Calculated properties

According to PBEsol, La substituting for Sr in SrPdAgSi2 (I-4m2) (1 in 5) has a density of states N(E) averaged over approximately EF ± 0.4 eV of 0.428 states/eV per atom.
At the PBEsol level, Ga_Pt in Pt2In3 (P-3m1) (1 in 12) shows a density of states N(E) averaged over approximately EF ± 0.4 eV of 0.261 states/eV per atom.
According to r2SCAN+SOC, neutral V_In in BaYIn2 (P4/mmm) (32-atom cell) has a density of states N(E) averaged over approximately EF ± 0.4 eV of 0.624 states/eV per atom.
According to r2SCAN, neutral Y_Mg (next to 4 Mg and 4 Y) in Mg2YAg (F-43m) (32-atom cell) has a density of states N(E) averaged over approximately EF ± 0.4 eV of 0.491 states/eV per atom.
At the r2SCAN level, neutral V_S in Zr4C2SbS (P-6m2) (32-atom cell) shows a density of states N(E) averaged over approximately EF ± 0.4 eV of 0.396 states/eV per atom.
According to rev-vdW-DF2, neutral V_Rh (8-fold site) in Ru2Rh3CoAl6 (I4/mmm) (24-atom cell) has a density of states N(E) averaged over approximately EF ± 0.4 eV of 0.337 states/eV per atom.
According to MS-PBEl, InBP2 (R3m) has a density of states N(E) averaged over approximately EF ± 0.4 eV of 0.058 states/eV per atom.
According to PBEsol, a neutral Ir interstitial in Mg3Y3IrPt2 (P31m) (27-atom cell) has a density of states N(E) averaged over approximately EF ± 0.4 eV of 0.596 states/eV per atom.
According to HSE06, neutral V_Pd in HfPd4In3 (I4/mmm) (32-atom cell) has a density of states N(E) averaged over approximately EF ± 0.4 eV of 0.259 states/eV per atom.
According to r2SCAN+SOC, LaScRhSi2 (I-4m2) has a density of states N(E) averaged over approximately EF ± 0.4 eV of 0.415 states/eV per atom.
According to PBEsol, Ti3Ir2NiSi3 (P-62m) has a density of states N(E) averaged over approximately EF ± 0.4 eV of 0.678 states/eV per atom, an isotropic shear modulus μ (Hill approximation) of 78.10 GPa, a Young's modulus (Voigt–Reuss–Hill average) of 208.7 GPa, an elastic stiffness constant C11 of 327.9 GPa, an elastic stiffness constant C12 of 202.9 GPa and an elastic stiffness constant C13 of 145.0 GPa.
According to PBEsol, Ta9MoNb2C6 (P3m1) (middle pair) has a density of states N(E) averaged over approximately EF ± 0.4 eV of 0.344 states/eV per atom.
At the r2SCAN level, InGa3AsSb3 (R3m) shows a density of states N(E) averaged over approximately EF ± 0.4 eV of 0.048 states/eV per atom.
According to WC, Zr6MnCu (Cmmm) has a density of states N(E) averaged over approximately EF ± 0.4 eV of 1.105 states/eV per atom.
According to r2SCAN+D3(BJ), Se_N in Hf2Zr2CN (Cmmm) (1 in 4) has a density of states N(E) averaged over approximately EF ± 0.4 eV of 0.461 states/eV per atom.
At the HSE06 level, a neutral Sn vacancy (site 3 of 3) in Sn3Ge13 (Cm) (48-atom cell) (remark: doubtful: a label or description may not fit the structure that was computed) shows a density of states N(E) averaged over approximately EF ± 0.4 eV of 0.116 states/eV per atom.